Computed values

Σ9(552)/(-1-12)[1-10] asymmetric tilt GB in fcc Cu by r²SCAN + Landauer transport (remark: this method missed its lab check; may depend on the cell's size; the boundary changed form in its last relaxation) -> RA 0.186 fΩ m², mean electron reflection probability for incidence from the (552) grain 18.3 %, mean electron reflection probability for incidence from the (-1-12) grain 16.6 %, area-normalized Landauer conductance 0.9401 ×10¹⁵ S/m²
CH3CH_ads → CH2CH_ads + H_ads on silicon-terminated Mo5Si3(110) by r²SCAN+rVV10//rev-vdW-DF2 (remark: the same calculation in rev-vdW-DF2 missed its lab check) -> activation energy from the adsorbed reactant 0.93 eV
amorphous InGaZnO4, Zn atom (bonded to 4 O; 2.63 Å from the defect) at an O vacancy (charge +2; the missing O was bonded to 2 In, 1 Ga and 1 Zn; nearest metals Ga at 2.1 Å, In at 2.4 Å, Zn at 2.6 Å, In at 2.8 Å and Zn at 3.2 Å) by r2SCAN (remark: not checked against measurements; a learned potential made the glass; includes a lasting rearrangement of the glass; without the cell's charged background, about 0.2 eV higher per unit of positive charge; with the core hole its sign may differ) -> initial-state chemical shift of the Zn 1s binding energy from its mean in the defect-free film 0.31 eV, initial-state Zn 1s core-level binding energy shift relative to the same atom in the defect-free structure 0.27 eV
gas-phase reaction MoCp(CO)2(NO) → MoCp(CO)(NO) + CO by ωB97M(2)//PBE0-D3(BJ) (remark: this method missed its lab check; a ground state's spin is unsure) -> reaction enthalpy for bond cleavage at 298 K 210.8 kJ/mol
molecular N2 interstitial defect in amorphous InGaO (In/Ga = 2/1), at a site beside a void where it rests at charge 0 as an N2 molecule, with N bonded to no metal, and N bonded to no metal, Fermi level at the conduction band minimum, against N2 gas by HSE06 (relaxed in HSE06) (remark: a learned potential made the glass; not checked against measurements; without dispersion; one site in one model) -> defect formation energy E^f[X^q] for q = 0 1.26 eV
elementary step CNC(CH3)NC* + O* → CNC(CH2)NC* + OH* on Ru(0001) by rev-vdW-DF2 (remark: this method missed its lab check) -> E_act vs. separately adsorbed reactants 1.43 eV
beta-silicon nitride, complex formed by C at the N position and C at the Si position, charge +2, spin 1/2, on the N site with 3 Si at a mean 1.73 Å, about Cs symmetry, nucleus: N with 1 C at 1.44 Å and 2 Si at 1.74 Å, 1.44 Å from the atom with the most spin by HSE06 -> smallest-magnitude principal value of the ¹⁴N hyperfine tensor -1.86 MHz, ¹⁴N A-tensor eigenvalue of intermediate magnitude -8.23 MHz, largest-magnitude principal value of the ¹⁴N hyperfine tensor -8.60 MHz, core contribution to A_iso(¹⁴N) -1.11 MHz
aqueous-phase scission of the germanium–oxygen bond in GeCl(OH)2-OGeH3 (a molecular model for GeO2) by the F⁻ ion, 3 further explicit waters, etchant at 1 mol/L, associative path by ωB97M-V/C-PCM//B3LYP-D4 (remark: this method missed its lab check) -> G_rel of the 3rd intermediate (adduct, T = 25 °C, zero at isolated reactants) -0.5 kJ/mol, ΔG‡ of TS4 (Ge–O bond scission) measured from the separated reactants at 25 °C 12.6 kJ/mol, free energy of the product complex with respect to the isolated reactants at 25 °C -20.3 kJ/mol
Ga dangling bond (backed by two As and one O) with Si in place of the Ga near the interface of Al2O3 on cation-terminated In0.5Ga0.5As(001), 0.4 Å into the In0.5Ga0.5As from interface 1, the upper cation-terminated (001) face of In0.5Ga0.5As against Al2O3 by HISS (remark: one site in one model; the defect moves or rebonds away from this site; a hybrid's energy for a metal is a doubtful reference; not checked against measurements) -> passivation reaction energy (negative if exothermic) exchanging atoms with Si and α-Ga (Fermi level at mid-gap of In0.5Ga0.5As) 0.90 eV
amorphous In-Ga-Zn oxide (In:Ga:Zn = 1:1:2), Zn atom (bonded to 4 O at 1.90 to 2.11 Å), defect-free, quenched sample 1 by LAK on r²SCAN geometries (remark: such values missed their lab check; a learned potential made the glass) -> ⁶⁷Zn quadrupolar coupling constant C_Q -24.1 MHz
amorphous oxide with a metal composition of In:Ga:Zn = 4:2:3, Ga atom (bonded to 4 O; 3.17 Å from the defect) at an O vacancy (charge +2; the missing O was bonded to 1 In, 2 Ga and 1 Zn; nearest metals In at 2.2 Å, Ga at 2.2 Å, Ga at 2.4 Å, Zn at 3.1 Å and Ga at 3.2 Å) by HSE06 on r²SCAN geometries (remark: such values missed their lab check; a learned potential made the glass; the structure isn't a minimum in HSE06) -> ⁷¹Ga quadrupolar coupling constant C_Q 30.2 MHz
gaseous HfBr(NMe2)3, name: bromotris(dimethylamido)hafnium by ωB97M-V//ωB97X-D3(BJ) (remark: not checked against measurements; the ion is at best metastable) -> vertical photodetachment energy of the anion 0.97 eV
amorphous indium zinc oxide with an atomic In:Zn ratio of 1:1, In atom (bonded to 5 O; to 6 O without the defect; 2.58 Å from the defect) at interstitial H (charge -1; as a hydroxyl; nearest metals In at 2.6 Å, Zn at 2.6 Å, In at 2.6 Å, Zn at 2.7 Å and In at 2.9 Å) by r2SCAN (remark: such values missed their lab check, which had only other elements; a learned potential made the glass; it may ionize in a larger cell; metals trap two of the electrons, and in HSE06 such forms are almost never as stable as charge +1) -> ¹¹⁵In C_Q -154 MHz, ηQ 0.87
reaction cyclo[C(CH2CH3)CH2CHCHCHCH]* → PhEt* + H* on Mo(321), PhEt: ethylbenzene by optB88-vdW//rev-vdW-DF2 (remark: not checked against measurements) -> ΔE of reaction with adsorbates at infinite separation -0.75 eV
reaction SeOBr(g) + e⁻ → SeO⁺(g) + Br(g) + 2e⁻ by CCSD(T)//ωB97X-D3(BJ) (remark: not checked against measurements) -> thermochemical threshold at 0 K 11.60 eV
amorphous In-Ga-Zn oxide (In:Ga:Zn = 1:4:1), O atom (bonded to 2 In and 2 Ga; 3.42 Å from the defect) at an O vacancy (charge +2; the missing O was bonded to 1 In and 2 Ga; nearest metals In at 2.2 Å, Ga at 2.7 Å, Ga at 2.8 Å, In at 3.3 Å and Ga at 3.5 Å) by LAK on r²SCAN geometries (remark: such values missed their lab check; a learned potential made the glass) -> NQCC C_Q for ¹⁷O 1.49 MHz